DFT results

formula, space group, system, theory, remark, result
monoclinic gallium oxide, -, "C dopant on an O site (CO), charge +4, at a 4-fold site of Ga and a 3-fold site of O, C1 symmetry, local vibrational mode: the 3rd highest of 3 found about its light atoms, mostly of atoms other than the defect's C", DFT-r2SCAN, further local modes may be missing, mode kinetic energy fraction on O at 1.30 Å from the defect's C 0.37; mode kinetic energy fraction on O at 1.29 Å from the defect's C 0.32; mode kinetic energy fraction on O at 1.28 Å from the defect's C 0.31
diamond cubic Si, Fd-3m, "N on Si's site next to interstitial N, charge 0, C2 symmetry, local vibrational mode: the 2nd highest of 4, shared by the defect's N and N", DFT-r2SCAN, -, "fraction of the mode's kinetic energy on the other of the two defect N atoms 0.39; fraction of the mode's kinetic energy on one of the two N atoms of the defect 0.38; mode KE fraction on one Si (1.77 Å from defect N) 0.15; kinetic energy fraction of the mode localized on the larger contributor of the 2 Si neighbors at 1.79 Å from the defect N 0.04; squared amplitude of the normalised mass-weighted eigenvector on a Si atom 1.79 Å from the defect N, smaller of 2 such values 0.04; tilt of the oscillation direction away from ⟨110⟩ for the other N atom of the defect complex 22 °"
4H-SiC, P63mc, "interstitial N next to interstitial N, 4H polytype, charge 0, C1 symmetry, local vibrational mode: the 5th highest of 5 found about its light atoms, in a phonon gap", DFT-r2SCAN, -, modal KE fraction on the defect N with the larger d_min(N–C) 0.02
beta-silicon nitride, P6_3/m, "C dopant on a Si site neighboring a Ti dopant on a Si site (CSi–TiSi), charge -2, C1 symmetry, local vibrational mode: the highest of 2 found about its light atoms, mainly a stretch of N-C", DFT-r2SCAN, "the ground state's spin is unsure; the defect has a further local mode, which wasn't calculated; further local modes may be missing", mode kinetic energy fraction on N at 1.41 Å from the defect's C 0.61; fraction of the mode's kinetic energy localized on the defect's C atom 0.25; squared amplitude of the normalized mass-weighted eigenvector on a Si atom close to the defect 0.03; angle between the c axis and the displacement of the defect C atom 58 °
monoclinic HfO2, P21/c, "Ba on Hf's site next to interstitial H, charge -1, C1 symmetry, local vibrational mode: the 2nd highest of 2, a bend or wag of H across its bond to O", DFT-r2SCAN, -, fraction of the mode's kinetic energy localized on the defect's H atom 0.89; mode kinetic energy fraction on O at 0.97 Å from the defect's H 0.06
GaN (gallium nitride), -, "Sc dopant on a Ga site neighboring a H interstitial (Sc_{Ga}–H_{i}), charge +1, Cs symmetry, local vibrational mode: the highest of 5, mainly a stretch of N-H", DFT-r2SCAN, -, fraction of the mode's kinetic energy localized on the defect's H atom 0.94; mode kinetic energy fraction on N at 1.02 Å from the defect's H 0.07; angle between the c axis and the displacement of the defect H atom 71 °
α-quartz SiO2, P3221, "C on Si's site next to a vacancy of Si, charge 0, C1 symmetry, local vibrational mode: the 5th highest of 5, in a phonon gap", DFT-r2SCAN, may depend on the cell's size and k-points; may lie within the host's longitudinal optical band, mode kinetic energy fraction on O at 1.39 Å from the defect's C 0.17; squared amplitude of the normalized mass-weighted eigenvector on an O atom close to the defect 0.15; mode kinetic energy fraction on O at 1.38 Å from the defect's C 0.14; fraction of the mode's kinetic energy localized on the defect's C atom 0.13; largest single-atom fractional contribution to the kinetic energy of the mode among 3 nearby silicon atoms 0.10; fraction of the mode's kinetic energy on a nearby Si atom (2nd largest contribution among 3 such atoms) 0.08
bixbyite In2O3, Ia-3, "C on O's site next to N on O's site, charge +3, C1 symmetry, local vibrational mode: the 7th highest of 7, in a phonon gap", DFT-r2SCAN, -, fraction of the mode's kinetic energy localized on the defect's N atom 0.22; mode kinetic energy fraction on O at 1.32 Å from the defect's C 0.20; mode kinetic energy fraction on O at 1.35 Å from the defect's C 0.15; fraction of the mode's kinetic energy localized on the defect's C atom 0.05; mode kinetic energy fraction on In at 2.22 Å from the defect's N 0.02; angle between ⟨110⟩ and the displacement of the defect N atom 18 °